Calculated properties

## P63/mmc Ru(10-10) on R-3m CuCrO2(11-20)
r²SCAN+rVV10 with HSE06 band edges results
remark: this method failed a lab check: a barrier's change between two metals on one substrate
electron barrier: 1.73 eV
hole barrier: 1.53 eV

## hexagonal molybdenum phosphide (10-11)/rhombohedral lanthanum aluminate (11-20)
r²SCAN+rVV10 with HSE06 band edges results
remark: this method failed a lab check: a barrier's change between two metals on one substrate
electron barrier: 1.24 eV
hole barrier: 4.00 eV

## rhombohedral bismuth(01-12)/monoclinic tantalum oxynitride (11-1)
r²SCAN+rVV10 with HSE06 band edges results
remark: this method failed a lab check: a barrier's change between two metals on one substrate
electron barrier: 0.439 eV
hole barrier: 2.64 eV

## tetragonal copper dialuminide (110)/cubic hafnium oxide (111)
r²SCAN+rVV10 with HSE06 band edges results
remark: this method failed a lab check: a barrier's change between two metals on one substrate
electron barrier: 0.810 eV
hole barrier: 4.62 eV

## gold(111)/hafnium silicate (101) interface
r²SCAN+rVV10 with HSE06 band edges results
electron barrier: 4.47 eV

## fcc copper(100)/rhombohedral CaGa2As2(10-14)
r²SCAN+rVV10 with HSE06 band edges results
remark: this method failed a lab check: a barrier's change between two metals on one substrate
electron barrier: 0.745 eV
hole barrier: -0.342 eV

## bismuth(01-12)/molybdenum ditelluride monolayer
r²SCAN+rVV10 with HSE06 band edges results
remark: this method failed a lab check: a barrier's change between two contacts, against spectra
electron barrier: 0.489 eV
hole barrier: 0.887 eV

## face-centered cubic gold(100)/cubic copper tantalum selenide (100)
r²SCAN+rVV10 with HSE06 band edges results
remark: this method failed a lab check: a barrier's change between two metals on one substrate
electron barrier: 1.17 eV
hole barrier: 1.22 eV